Within r2SCAN+rVV10 shifted to the HSE06 gap, K2TaCl4F2 [No. 12] is found to have a RI at 589 nm (vibration direction 6° from a) of 1.64, an index of refraction along b at a wavelength of 589 nm of 1.79 and a refractive index at 589 nm nearly normal to the ab plane of 1.79. Ti2Cr3Mn [No. 166] was studied in r2SCAN, where its average volume of titanium atoms by Bader partitioning equals 10.4 Å^3, its average volume of chromium atoms by Bader partitioning equals 14.3 Å^3 and its average volume of manganese atoms by Bader partitioning equals 15.2 Å^3. Within r2SCAN+rVV10, aluminum monoselenide [No. 166] is found to have a heat of formation of -0.81 eV per atom. Ca2CuZn3 [No. 69] was studied in r2SCAN, where its average volume of calcium atoms by Bader partitioning equals 14.6 Å^3, its average volume of copper atoms by Bader partitioning equals 23.9 Å^3 and its average volume of zinc atoms by Bader partitioning equals 24.6 Å^3.